First-principles data

Q: What does r²SCAN+rVV10 give for HfCp(NMe2)3 adsorbed on Si0.5Ge0.5(100), with OH on each dimer's Si and H on its Ge, on alternate sides of the row (undissociated, 0.82 molecules/nm²) (remark: not checked against measurements; one random arrangement of the alloy)?
A: The adsorption energy E_ads (negative = exothermic) is -1.05 eV.

Task: estimate the optB88-vdW//rev-vdW-DF2 result for atomic Cl adsorbed on Si-terminated CoSi2(111) precovered with 9.9 Cl per nm² (1.12 nm² cell) (remark: the same calculation in rev-vdW-DF2 missed its lab check on clean surfaces; the surface itself rearranges; the layer rearranges into a lower form than its reference; the layer has a lower arrangement that the search missed; may include a further rebuilding of the surface).
Answer: E_ads (negative if bound) -2.61 eV

Task: estimate the rev-vdW-DF2//r²SCAN+rVV10 result for CoCp2 adsorbed on 4H-SiC(0001), with one H on each top Si atom (undissociated, 1.02 molecules/nm²) (remark: not checked against measurements; the gap nearly closes, so it's sensitive to the cell and method).
Answer: adsorption energy E_ads (negative = exothermic) -0.36 eV

Q: What does r²SCAN+rVV10//rev-vdW-DF2 give for Al(hfac)Cl2 adsorbed on Al/Cu-terminated θ-CuAl2(101) (hfac: hexafluoroacetylacetonate) (remark: the same calculation in rev-vdW-DF2 missed its lab check; the surface itself rearranges)?
A: The E_ads (negative if bound) is -1.74 eV and the formation energy with respect to solid Al and gas-phase HCl, H₂O, CH₄, HF and H₂ is 4.63 eV.